First-principles data

With MACE-MPA-0 (machine-learned potential), we obtain for Cd2Ti3O8 in R-3m a C44 of 30.13 GPa, a maximum phonon frequency at Γ (simulation cell) of 672.0 1/cm, an isotropic Poisson ratio (VRH) of 0.344, a polycrystalline P-wave velocity of 6.427 km/s, an aggregate shear-wave velocity V_S of 3.133 km/s and a θ_D from the mean sound velocity of 442.6 K.
Calculations on YLuSc2O6 in R3, #146 with DFT (PBEsol) yield a C44 of 76.06 GPa, an isotropic Poisson ratio (VRH) of 0.308, a polycrystalline P-wave velocity of 6.728 km/s, an aggregate shear-wave velocity V_S of 3.546 km/s and a θ_D from the mean sound velocity of 506.0 K.